Calculated properties

Within rev-vdW-DF2, Ag2CdSiSTe3 (Cm, #8) is found to have an elastic Debye temperature of 161.1 K.
hafnium tantalum tungsten silicide (Hf4TaW3Si4) (I-42m, #121) was studied in PET-OMat-S (machine-learned potential), where its elastic Debye temperature equals 278.1 K.
Within GGA-PBEsol, tantalum(V) oxide (C2/m, #12) is found to have an elastic Debye temperature of 260.9 K.
strontium carbonate (Imm2, #44) was studied in GGA-PBEsol, where its elastic Debye temperature equals 302.4 K.
WV2TaC4 (Pmm2) was studied in GGA-PBEsol, where its elastic Debye temperature equals 696.4 K.
Within SevenNet-l3i5 (machine-learned potential), Ga4PAsSb2 (Pmm2, #25) is found to have an elastic Debye temperature of 254.2 K.
Ba3Sc2ZrS5O4 (P1) was studied in MACE-MPA-0 (machine-learned potential), where its elastic Debye temperature equals 322.8 K.
calcium lanthanum sulfide (CaLaS2) (P4/mmm, #123) was studied in r²SCAN, where its elastic Debye temperature equals 369.1 K.
Within GGA-PBEsol, the Ag-Al compound AgAl (Pmmn, #59) is found to have an elastic Debye temperature of 324.1 K.
Within GGA-PBEsol, calcium nickel silicide (CaNiSi2) (R-3m, #166) is found to have an elastic Debye temperature of 479.9 K.
Within GGA-PBEsol, sodium lithium titanium oxide (Na2Li2TiO4) (C2/m, #12) is found to have an elastic Debye temperature of 622.6 K.
the W-Ru-Al compound WRu4Al3 (Pmmm, #47) was studied in GGA-PBEsol, where its elastic Debye temperature equals 478.0 K.